Relaxed structures from a DFT study of In on Al's site in ScAl7N8 (Cm)

They can include metastable forms and reference structures, such as a clean host or a free molecule. Learned potentials proposed many of the starting structures, and made any amorphous part.

A periodic cell (Al27InN32Sc4, charge -4), relaxed in r2SCAN with forces of up to 0.18 eV/Å left:
64
Lattice="-5.0116 6.3218 5.4805 5.0116 6.3218 -5.4805 -5.0257 6.3218 -5.484" pbc="T T T"
Al 0.024 11.05 -8.242
N -0.654 9.496 -7.441
Al -2.542 9.519 -7.341
N -0.355 12.645 -7.312
Al -2.54 15.77 -7.338
In -2.551 12.646 -6.962
N -3.027 9.369 -5.451
Al -4.95 9.519 -5.471
Sc -0.03 9.48 -5.501
N 2.047 9.575 -5.499
Al -4.946 15.769 -5.472
Sc -4.793 12.645 -5.415
N -3.025 15.926 -5.449
Al 2.545 7.949 -4.654
Al -2.472 7.837 -4.539
N -0.604 7.786 -4.524
N -5.598 7.994 -4.541
N -5.629 10.933 -4.484
Al -2.563 11.034 -4.513
N -0.624 11.154 -4.516
Al -2.567 14.253 -4.515
N -5.629 14.356 -4.485
N -5.598 17.294 -4.541
N -3.332 12.641 -4.007
N 1.87 4.558 -2.976
N 1.877 8.073 -2.967
Al -4.987 7.92 -2.76
Al -4.903 11.048 -2.775
Al -0.003 11.067 -2.753
Al -4.906 14.245 -2.774
N -3.067 4.792 -2.743
Al 0.059 4.778 -2.746
N -3.066 7.854 -2.744
Al 0.06 7.866 -2.744
N -3.055 10.77 -2.593
N -3.058 14.521 -2.591
Al -2.607 12.646 -2.177
N -0.632 6.322 -1.955
N -5.663 9.474 -1.959
N -0.677 12.645 -2.021
N -0.504 3.183 -1.822
Al -2.399 3.31 -1.781
Al -2.497 6.323 -1.816
Al -2.397 9.335 -1.784
N -0.5 9.461 -1.823
Al -7.453 12.644 -1.827
N -5.535 12.647 -1.831
N -3.012 12.644 -0.101
Sc -0.065 12.644 -0.077
Al -4.965 6.324 0.027
N -2.961 9.388 -0.024
Sc -5.039 9.491 -0.018
N -8.014 12.648 -0.026
Al -4.944 12.645 -0.005
N -3.027 6.322 0.053
Al -2.466 11.014 0.824
Al -7.485 11.136 0.941
Al -2.444 4.741 0.977
N -5.635 7.816 0.964
Al -2.444 7.904 0.977
N -5.62 11.185 0.956
Al -5.013 7.9 2.726
N -3.095 4.779 2.772
N -3.095 7.864 2.772

A periodic cell (Al27InN32Sc4, charge -3, atomic moments summing to 0.5 μB), relaxed in r2SCAN with forces of up to 0.29 eV/Å left:
64
Lattice="-5.0116 6.3218 5.4805 5.0116 6.3218 -5.4805 -5.0257 6.3218 -5.484" pbc="T T T"
Al 0.035 11.046 -8.247
Al -2.539 9.485 -7.358
N -0.657 9.496 -7.446
Al -2.539 15.804 -7.358
N -0.351 12.644 -7.322
In -2.544 12.645 -7.079
N -3.027 9.424 -5.465
Al -4.962 9.514 -5.472
Sc -0.025 9.482 -5.512
N 2.049 9.57 -5.483
Al -4.962 15.775 -5.471
N -3.026 15.866 -5.465
Sc -4.806 12.644 -5.422
Al 2.546 7.947 -4.637
N -0.603 7.794 -4.53
Al -2.473 7.855 -4.548
N -5.596 7.997 -4.54
N -5.623 10.943 -4.493
N -0.625 11.154 -4.518
N -5.623 14.346 -4.493
N -5.596 17.292 -4.54
Al -2.538 11.024 -4.442
Al -2.537 14.265 -4.442
N -3.311 12.645 -4.051
N 1.882 4.581 -2.929
N 1.882 8.065 -2.929
Al 0.043 4.773 -2.754
Al -4.976 7.921 -2.767
Al 0.043 7.872 -2.753
Al -4.918 11.047 -2.772
Al -0.003 11.073 -2.752
Al -4.918 14.243 -2.772
N -3.061 4.778 -2.747
N -3.061 7.868 -2.746
N -3.066 10.787 -2.573
N -3.066 14.502 -2.573
Al -2.613 12.644 -2.147
N -0.63 6.323 -1.956
N -5.668 9.471 -1.966
N -0.683 12.645 -2.016
N -0.504 3.182 -1.823
Al -2.401 3.3 -1.77
Al -2.5 6.323 -1.827
Al -2.4 9.346 -1.77
N -0.503 9.463 -1.823
Al -7.453 12.645 -1.827
N -5.536 12.645 -1.835
N -3.015 12.645 -0.077
Sc -0.066 12.644 -0.074
Al -4.969 6.323 0.021
N -3.031 6.323 0.043
N -2.962 9.398 -0.003
Sc -5.036 9.486 -0.032
N -8.011 12.645 -0.025
Al -4.947 12.645 -0.006
Al -2.465 11.021 0.844
Al -7.485 11.113 0.932
Al -2.443 4.749 0.969
N -5.637 7.814 0.962
Al -2.443 7.896 0.97
N -5.614 11.173 0.95
Al -5.015 7.895 2.728
N -3.098 4.788 2.764
N -3.098 7.858 2.764

A periodic cell (Al27InN32Sc4, charge -1, atomic moments summing to 0.6 μB), relaxed in r2SCAN with forces of up to 0.16 eV/Å left:
64
Lattice="-5.0116 6.3218 5.4805 5.0116 6.3218 -5.4805 -5.0257 6.3218 -5.484" pbc="T T T"
Al 0.024 11.039 -8.182
N -0.656 9.47 -7.428
Al -2.531 9.474 -7.334
Al -2.459 12.643 -7.314
N -0.548 12.642 -7.306
Al -2.53 15.81 -7.334
Sc -0.011 9.425 -5.488
Al -4.976 9.475 -5.477
N -3.054 9.491 -5.491
N 2.073 9.459 -5.479
N -2.964 12.643 -5.492
Al -4.978 15.81 -5.478
N -3.056 15.792 -5.491
N 2.45 6.322 -5.448
Sc -5.037 12.642 -5.45
Al -2.466 11.068 -4.566
Al -2.466 14.217 -4.566
Al -2.558 7.892 -4.528
Al 2.641 7.94 -4.516
N -5.521 8.031 -4.458
N -5.618 10.931 -4.548
N -0.589 11.141 -4.543
N -5.618 14.353 -4.549
N -5.522 17.254 -4.459
N -0.719 7.928 -4.364
Al -5.012 11.033 -2.789
N -3.082 11.05 -2.752
Al 0.017 11.062 -2.781
N -3.083 14.234 -2.751
Al -5.013 14.253 -2.791
N -3.102 4.726 -2.681
Al 0.015 4.738 -2.691
N 1.933 4.755 -2.733
Al -4.986 7.924 -2.701
N -3.1 7.914 -2.682
Al 0.015 7.901 -2.694
N 1.933 7.886 -2.733
N -5.727 12.644 -2.183
N -0.585 12.642 -2.03
N -0.616 6.32 -1.906
N -5.668 9.493 -1.948
Al -7.561 12.642 -1.892
Al -2.46 12.642 -1.87
Al -2.443 3.147 -1.825
N -0.533 3.131 -1.809
Al -2.504 6.32 -1.83
Al -2.442 9.494 -1.825
N -0.533 9.509 -1.812
In -4.959 12.632 -0.066
Al -4.987 6.321 0.014
N -3.033 6.32 0.02
Sc -5.022 9.54 -0.007
N -2.937 9.503 0.001
N -8.017 12.642 -0.029
Sc -0.135 12.643 -0.021
Al -2.466 4.714 0.931
N -5.601 7.821 0.938
Al -2.467 7.927 0.931
Al -2.372 11.023 0.964
Al -7.572 11.069 0.953
N -5.736 11.027 1.124
N -3.114 4.718 2.719
Al -4.995 7.9 2.7
N -3.114 7.922 2.719

A periodic cell (Al27InN32Sc4), relaxed in DD-RSH-CAM:
64
Lattice="-5.0116 6.3218 5.4805 5.0116 6.3218 -5.4805 -5.0257 6.3218 -5.484" pbc="T T T"
Al 0.02 11.039 -8.195
N -0.642 9.469 -7.414
Al -2.524 9.477 -7.326
Al -2.454 12.642 -7.306
N -0.541 12.642 -7.299
Al -2.524 15.806 -7.326
In 0.033 6.32 -5.478
N 2.213 6.32 -5.469
Al -4.988 9.476 -5.46
N -3.053 9.493 -5.475
Sc -0.011 9.504 -5.48
N 2.058 9.466 -5.474
N -2.973 12.642 -5.486
Al -4.988 15.808 -5.46
N -3.053 15.791 -5.475
Al -2.522 7.911 -4.517
Al 2.607 7.936 -4.519
N -5.559 8 -4.476
N -5.613 10.957 -4.532
Al -2.473 11.079 -4.547
N -0.595 11.161 -4.504
Al -2.474 14.205 -4.548
N -5.613 14.328 -4.532
N -5.559 17.284 -4.476
N -0.667 7.962 -4.392
Al -5 11.024 -2.785
Al -5 14.26 -2.785
N -3.097 4.721 -2.694
Al 0.022 4.732 -2.692
N 1.937 4.753 -2.727
Al -4.992 7.923 -2.714
N -3.097 7.919 -2.694
Al 0.022 7.908 -2.691
N 1.936 7.887 -2.728
N -3.083 11.053 -2.731
Al 0.027 11.076 -2.749
N -3.083 14.231 -2.731
N -5.613 12.642 -2.029
N -0.586 12.642 -1.96
N -0.622 6.32 -1.928
N -5.653 9.493 -1.933
Al -7.503 12.642 -1.867
Al -2.455 12.642 -1.876
Al -2.441 3.149 -1.817
N -0.53 3.135 -1.803
Al -2.512 6.321 -1.836
Al -2.441 9.491 -1.818
N -0.53 9.506 -1.803
Al -4.99 6.32 0.028
N -3.034 6.32 0.02
Sc -0.011 6.321 0.005
Sc -5.023 9.458 0.001
N -2.954 9.497 0.006
N -7.969 12.642 -0.006
Sc -0.036 12.642 -0.003
Al -2.463 4.718 0.937
Al -2.464 7.922 0.936
N -5.607 7.801 0.977
Al -2.404 11.027 0.961
Al -7.534 11.052 0.963
N -5.679 11.001 1.088
N -3.089 4.737 2.739
Al -4.985 7.887 2.731
N -3.089 7.903 2.739

A periodic cell (Al27InN32Sc4, charge -1, net moment 1 μB), relaxed in DD-RSH-CAM:
64
Lattice="-5.0116 6.3218 5.4805 5.0116 6.3218 -5.4805 -5.0257 6.3218 -5.484" pbc="T T T"
Al 0.003 11.039 -8.182
N -0.653 9.47 -7.412
Al -2.531 9.472 -7.331
Al -2.46 12.642 -7.31
N -0.55 12.643 -7.299
Al -2.533 15.8 -7.324
N 2.396 6.355 -5.462
N -3.033 9.48 -5.475
Sc -0.014 9.453 -5.482
N 2.057 9.464 -5.465
N -2.964 12.638 -5.486
Al -5.001 15.804 -5.48
N -3.082 15.78 -5.486
Al -4.967 9.475 -5.434
Sc -5.029 12.637 -5.448
Al -2.46 11.07 -4.556
Al -2.458 14.217 -4.559
Al -2.515 7.868 -4.53
Al 2.638 7.949 -4.506
N -5.602 10.948 -4.512
N -0.584 11.138 -4.531
N -5.613 14.337 -4.548
N -5.543 17.268 -4.469
N -0.65 7.871 -4.427
N -5.527 8.02 -4.449
Al 0.027 11.066 -2.772
Al -5.013 14.27 -2.8
N -3.132 4.721 -2.656
Al 0.001 4.718 -2.658
N 1.926 4.75 -2.731
Al -4.983 7.925 -2.698
N -3.084 7.908 -2.693
Al 0.016 7.879 -2.712
N 1.931 7.881 -2.728
Al -5.002 11.042 -2.731
N -3.067 11.05 -2.75
N -3.083 14.235 -2.738
N -5.688 12.686 -2.114
N -0.574 12.637 -2.006
N -0.62 6.316 -1.892
N -5.674 9.476 -1.933
Al -7.539 12.647 -1.875
Al -2.446 12.64 -1.879
Al -2.44 3.149 -1.809
N -0.529 3.116 -1.763
Al -2.51 6.313 -1.822
Al -2.438 9.489 -1.823
N -0.531 9.495 -1.832
Al -4.99 6.325 0.026
N -3.033 6.314 0.029
N -2.92 9.48 0.003
Sc -5.006 9.556 -0.004
In -4.947 12.497 -0.045
N -8.02 12.625 -0.015
Sc -0.123 12.651 -0.011
Al -2.455 4.713 0.945
N -5.594 7.822 0.948
Al -2.462 7.918 0.938
Al -2.398 11.03 0.946
Al -7.603 11.041 0.981
N -5.798 10.94 1.204
N -3.1 4.725 2.734
Al -4.994 7.897 2.71
N -3.111 7.916 2.729

A periodic cell (Al27InN32Sc4, charge -2), relaxed in DD-RSH-CAM:
64
Lattice="-5.0116 6.3218 5.4805 5.0116 6.3218 -5.4805 -5.0257 6.3218 -5.484" pbc="T T T"
Al 0.032 11.038 -8.167
N -0.657 9.47 -7.416
Al -2.529 9.472 -7.333
Al -2.474 12.641 -7.284
N -0.554 12.641 -7.289
Al -2.529 15.812 -7.334
Al -4.95 9.422 -5.498
Sc -0.015 9.386 -5.476
N 2.06 9.439 -5.467
N -3.032 9.473 -5.491
N -3.004 12.642 -5.467
N -3.028 15.812 -5.49
Al -4.948 15.86 -5.489
N 2.555 6.317 -5.407
Sc -5.098 12.642 -5.312
N -5.605 10.828 -4.602
Al -2.47 11.066 -4.564
N -0.593 11.129 -4.566
Al -2.471 14.217 -4.564
N -5.603 14.452 -4.594
Al -2.539 7.88 -4.515
Al 2.669 7.93 -4.499
N -5.485 8.003 -4.446
N -5.484 17.28 -4.443
N -0.717 7.943 -4.294
Al -5.03 11.021 -2.83
N -3.088 11.038 -2.755
Al -0.013 11.064 -2.796
N -3.084 14.246 -2.758
Al -5.027 14.254 -2.815
N -3.092 4.737 -2.666
N 1.939 4.757 -2.713
Al -4.982 7.923 -2.687
N -3.098 7.905 -2.661
N 1.939 7.883 -2.712
N -5.876 12.635 -2.665
Al 0.015 4.75 -2.648
Al 0.013 7.896 -2.64
Al -7.561 12.641 -1.986
N -0.609 12.642 -2.042
N -5.667 9.494 -1.935
Al -2.445 3.141 -1.812
N -0.541 3.111 -1.811
Al -2.485 6.321 -1.801
N -0.599 6.32 -1.82
Al -2.445 9.498 -1.809
N -0.541 9.532 -1.801
Al -2.511 12.643 -1.832
N -7.98 12.643 -0.071
In -4.972 12.66 -0.115
Al -4.98 6.318 0.023
N -3.021 6.32 0.039
N -2.954 9.522 0.015
Sc -5.027 9.568 0.005
Sc -0.146 12.64 -0.034
N -5.605 7.831 0.914
Al -2.441 4.699 0.951
Al -2.439 7.94 0.952
Al -2.341 11.03 0.983
Al -7.544 11.087 0.961
N -5.714 11.038 1.165
N -3.157 4.684 2.711
Al -5.023 7.896 2.684
N -3.155 7.954 2.712

A periodic cell (Al27InN32Sc4, charge -3, net moment 1 μB), relaxed in DD-RSH-CAM:
64
Lattice="-5.0116 6.3218 5.4805 5.0116 6.3218 -5.4805 -5.0257 6.3218 -5.484" pbc="T T T"
Al 0.02 11.056 -8.168
N -0.683 9.515 -7.436
Al -2.536 9.482 -7.338
Al -2.482 12.642 -7.275
N -0.564 12.642 -7.284
Al -2.536 15.802 -7.338
Sc -0.015 9.303 -5.5
Al -4.946 9.408 -5.484
N 2.07 9.446 -5.461
N -3.03 9.46 -5.493
N -3.002 12.642 -5.458
N -3.031 15.824 -5.493
Al -4.946 15.876 -5.484
N 2.526 6.32 -5.44
Sc -5.107 12.642 -5.223
N -5.59 10.797 -4.573
Al -2.453 11.054 -4.578
N -0.579 11.111 -4.586
Al -2.453 14.23 -4.578
N -5.59 14.487 -4.573
Al -2.528 7.867 -4.508
Al 2.656 7.925 -4.51
N -5.492 7.975 -4.451
N -5.492 17.31 -4.451
N -0.73 7.924 -4.251
Al -5.027 11.016 -2.762
N -3.063 11.03 -2.775
Al -0.013 11.053 -2.817
N -5.902 12.642 -2.799
Al -5.027 14.268 -2.762
N -3.063 14.254 -2.775
N -3.107 4.742 -2.652
N 1.928 4.768 -2.716
Al -4.992 7.907 -2.687
N -3.107 7.898 -2.652
N 1.928 7.872 -2.715
Al 0.005 4.759 -2.617
Al 0.004 7.881 -2.617
N -0.602 12.642 -2.067
N -5.695 9.448 -1.956
Al -7.548 12.642 -1.998
Al -2.492 12.642 -1.869
Al -2.442 3.143 -1.807
N -0.538 3.103 -1.793
Al -2.481 6.32 -1.781
N -0.598 6.32 -1.76
Al -2.442 9.497 -1.807
N -0.538 9.537 -1.793
In -4.933 12.642 -0.224
N -7.984 12.642 -0.083
Sc -0.137 12.642 -0.059
Al -4.978 6.32 0.026
N -2.942 9.516 0.02
Sc -5.026 9.659 -0.019
N -3.017 6.32 0.053
N -5.59 7.851 0.894
Al -2.424 4.696 0.964
Al -2.424 7.944 0.964
Al -2.355 11.037 0.97
Al -7.54 11.095 0.972
N -5.742 11.038 1.23
N -3.158 4.682 2.716
Al -5.024 7.909 2.663
N -3.158 7.958 2.716

A periodic cell (Al27InN32Sc4, charge +1, net moment 1 μB), relaxed in DD-RSH-CAM with forces of up to 0.14 eV/Å left:
64
Lattice="-5.0116 6.3218 5.4805 5.0116 6.3218 -5.4805 -5.0257 6.3218 -5.484" pbc="T T T"
Al 0.002 11.022 -8.197
N -0.637 9.45 -7.417
Al -2.506 9.457 -7.319
Al -2.435 12.644 -7.304
N -0.528 12.642 -7.296
N -2.958 6.324 -5.479
In 0.047 6.334 -5.484
N 2.219 6.322 -5.463
Sc 4.975 6.325 -5.478
N -3.046 9.493 -5.475
Sc -0.01 9.511 -5.485
N 2.06 9.469 -5.471
N -3.006 12.644 -5.495
Al -4.972 15.809 -5.455
N -3.033 15.8 -5.47
Al -4.976 9.472 -5.45
N -5.601 14.301 -4.553
Al -2.528 7.914 -4.516
Al 2.613 7.94 -4.522
N -5.56 8.01 -4.47
N -5.598 10.984 -4.548
Al -2.48 11.081 -4.546
N -0.599 11.168 -4.507
Al -2.48 14.204 -4.545
N -5.557 17.277 -4.48
N -0.668 7.963 -4.381
Al -4.99 11.035 -2.787
Al 0.028 11.085 -2.751
Al -4.992 14.247 -2.791
Al 0.089 4.636 -2.691
N -3.12 4.712 -2.692
N 1.959 4.744 -2.716
Al -5 7.938 -2.712
N -3.106 7.924 -2.696
N 1.947 7.891 -2.718
Al 0.064 7.99 -2.721
N -3.079 11.053 -2.73
N -3.079 14.228 -2.731
N -0.671 6.303 -2.064
N -5.614 12.639 -2.025
N -0.584 12.639 -1.955
N -5.644 9.509 -1.924
Al -7.503 12.64 -1.861
Al -2.451 12.641 -1.875
Al -2.447 3.143 -1.815
N -0.525 3.123 -1.793
Al -2.629 6.316 -1.85
Al -7.523 9.498 -1.84
Al -2.452 9.495 -1.812
N -0.531 9.506 -1.792
Al -4.99 6.326 0.033
N -3.012 6.321 0.011
Sc -0.033 6.318 -0.047
Sc -5.044 9.486 0.016
N -2.972 9.498 0.013
Al -2.46 4.716 0.94
Al -2.465 7.927 0.937
N -5.606 7.811 0.972
Al -2.397 11.026 0.955
Al -7.555 11.064 0.976
N -5.688 11.056 1.143
N -3.087 4.738 2.737
Al -4.981 7.87 2.731
N -3.086 7.898 2.736

A periodic cell (Al27InN32Sc4, charge -4, net moment 2 μB), relaxed in DD-RSH-CAM:
64
Lattice="-5.0116 6.3218 5.4805 5.0116 6.3218 -5.4805 -5.0257 6.3218 -5.484" pbc="T T T"
Al 0.018 11.066 -8.171
N -0.676 9.527 -7.445
Al -2.527 9.46 -7.32
Al -2.489 12.643 -7.256
N -0.572 12.643 -7.274
Sc -0.05 9.28 -5.5
Al -4.945 9.383 -5.485
N -3.028 9.457 -5.477
N -3.028 15.828 -5.477
Al -4.945 15.903 -5.485
N -3.097 6.321 -5.429
N 2.52 6.321 -5.408
N 2.035 9.445 -5.445
N -2.999 12.643 -5.437
Sc -5.117 12.643 -5.178
N -5.603 10.764 -4.602
Al -2.454 11.052 -4.562
N -0.578 11.105 -4.581
Al -2.454 14.234 -4.561
N -5.603 14.522 -4.602
Al -2.539 7.855 -4.481
Al 2.629 7.922 -4.492
N -5.523 7.982 -4.439
N -5.523 17.304 -4.439
N -0.736 7.922 -4.211
N -5.873 12.643 -3.009
Al -5.038 11.008 -2.793
N -3.075 11.016 -2.77
Al -0.006 11.072 -2.806
Al -5.038 14.278 -2.793
N -3.075 14.269 -2.77
N 1.922 4.76 -2.682
Al -4.994 7.898 -2.69
N 1.922 7.882 -2.682
N -3.112 4.741 -2.623
Al 0.002 4.758 -2.586
N -3.112 7.901 -2.623
Al 0.002 7.884 -2.586
N -0.649 12.643 -2.072
N -5.688 9.437 -1.965
Al -7.415 12.643 -1.914
Al -2.453 3.141 -1.787
N -0.544 3.086 -1.786
Al -2.483 6.321 -1.764
Al -7.538 9.504 -1.839
Al -2.453 9.501 -1.787
N -0.544 9.556 -1.786
Al -2.552 12.643 -1.837
N -0.605 6.321 -1.736
In -5.093 12.643 -0.282
Sc -0.181 12.643 -0.055
Al -4.982 6.321 0.033
N -2.977 9.519 0.035
Sc -5.062 9.684 -0.02
N -3.031 6.321 0.063
N -5.589 7.859 0.899
Al -2.427 4.702 0.981
Al -2.427 7.939 0.981
Al -2.383 11.042 0.989
Al -7.551 11.109 0.999
N -5.748 11.041 1.27
N -3.147 4.707 2.742
Al -5.018 7.892 2.674
N -3.147 7.935 2.742

A periodic cell (Al27InN32Sc4, charge -4), relaxed in DD-RSH-CAM with forces of up to 0.16 eV/Å left:
64
Lattice="-5.0116 6.3218 5.4805 5.0116 6.3218 -5.4805 -5.0257 6.3218 -5.484" pbc="T T T"
Al -0.001 11.076 -8.16
N -0.716 9.565 -7.444
Al -2.55 9.497 -7.331
Al -2.496 12.643 -7.258
N -0.58 12.643 -7.265
Al -2.55 15.789 -7.331
N 2.483 6.321 -5.467
Sc -0.03 9.231 -5.512
Al -4.954 9.398 -5.461
N -3.038 9.45 -5.484
N -3.038 15.836 -5.484
Al -4.954 15.887 -5.461
N 2.061 9.447 -5.446
N -3.006 12.643 -5.441
Sc -5.118 12.643 -5.14
Al -2.447 11.046 -4.574
N -0.577 11.101 -4.589
Al -2.447 14.24 -4.574
Al -2.528 7.86 -4.488
Al 2.628 7.914 -4.512
N -5.592 10.773 -4.539
N -5.592 14.513 -4.539
N -5.512 7.949 -4.449
N -5.512 17.336 -4.449
N -0.757 7.943 -4.191
N -5.933 12.643 -2.895
N -3.05 11.028 -2.777
Al -0.023 11.043 -2.822
N -3.051 14.258 -2.777
N 1.906 4.78 -2.706
Al -5.012 7.888 -2.679
N 1.906 7.862 -2.706
Al -5.049 11.013 -2.681
Al -5.049 14.273 -2.681
N -3.13 4.75 -2.633
Al -0.014 4.766 -2.583
N -3.13 7.892 -2.633
Al -0.014 7.876 -2.583
N -0.6 12.643 -2.074
N -5.728 9.398 -1.964
Al -7.54 12.643 -1.995
Al -2.48 12.643 -1.889
Al -2.453 3.145 -1.794
N -0.545 3.095 -1.764
Al -2.485 6.321 -1.756
Al -2.452 9.497 -1.794
N -0.544 9.546 -1.764
N -0.607 6.321 -1.704
In -4.93 12.642 -0.351
N -7.989 12.643 -0.081
Sc -0.13 12.643 -0.068
Al -4.986 6.321 0.042
N -2.951 9.516 0.034
Sc -5.041 9.733 -0.032
N -3.024 6.321 0.074
N -5.589 7.863 0.891
Al -2.422 4.691 0.983
Al -2.422 7.952 0.983
Al -2.384 11.05 0.968
Al -7.539 11.104 0.992
N -5.769 11.02 1.29
N -3.167 4.679 2.732
Al -5.035 7.921 2.658
N -3.167 7.963 2.733

A periodic cell (Al27InN32Sc4, charge -1, atomic moments summing to 0.6 μB), relaxed in r2SCAN with forces of up to 0.20 eV/Å left:
64
Lattice="-5.0116 6.3218 5.4805 5.0116 6.3218 -5.4805 -5.0257 6.3218 -5.484" pbc="T T T"
Al 0.03 11.042 -8.171
N -0.668 9.487 -7.419
Al -2.536 9.488 -7.326
Al -2.463 12.646 -7.307
N -0.553 12.644 -7.299
Al -2.53 15.816 -7.33
N -3.001 6.343 -5.5
In 0.075 6.469 -5.529
Sc 0.003 9.413 -5.484
Al -5 9.481 -5.486
N -3.082 9.506 -5.488
N 2.098 9.48 -5.478
N -2.958 12.65 -5.482
N -3.031 15.81 -5.474
Sc -5.029 12.649 -5.443
Al -4.963 15.817 -5.435
Al -2.457 11.068 -4.56
Al -2.463 14.22 -4.553
Al -2.596 7.923 -4.501
Al 2.616 7.934 -4.531
N -5.54 8.021 -4.466
N -5.618 10.942 -4.546
N -0.583 11.154 -4.53
N -5.606 14.347 -4.511
N -5.528 17.266 -4.443
N -0.792 8.023 -4.269
Al -5.01 11.015 -2.8
Al 0.017 11.066 -2.77
N -3.084 4.736 -2.693
Al 0.018 4.766 -2.706
N 1.929 4.766 -2.727
Al -5.007 7.923 -2.696
N -3.132 7.923 -2.657
Al 0.005 7.925 -2.652
N 1.926 7.893 -2.73
N -3.085 11.051 -2.74
Al -5.002 14.246 -2.731
N -3.071 14.235 -2.746
N -5.692 12.6 -2.125
N -0.577 12.651 -2.014
N -0.621 6.329 -1.891
N -5.667 9.495 -1.936
Al -7.544 12.639 -1.876
Al -2.446 12.644 -1.88
N -0.534 3.148 -1.835
Al -2.444 3.154 -1.824
Al -2.509 6.331 -1.823
Al -2.441 9.495 -1.812
N -0.528 9.527 -1.762
Al -4.984 6.322 0.021
N -3.029 6.33 0.029
Sc -5.024 9.515 -0.003
N -2.948 9.502 0.012
N -2.604 12.611 0.019
Sc -0.116 12.634 -0.016
Al -2.467 4.724 0.937
N -5.598 7.826 0.95
Al -2.458 7.931 0.945
Al -7.531 11.102 0.949
Al -2.376 11.014 0.977
N -5.666 11.099 1.059
N -3.111 4.725 2.729
Al -4.984 7.902 2.707
N -3.1 7.918 2.735
